First-principles data

Calculations on SnPb2CdZnSe5 (Cm) with PET-OMat-S (machine-learned potential) (remark: doubtful: the cell and its end members may not have kept one structure) yield a ΔE_mix vs. Cm Pb3CdZnSe5 and Cm Sn3CdZnSe5 of 2.201 meV per atom.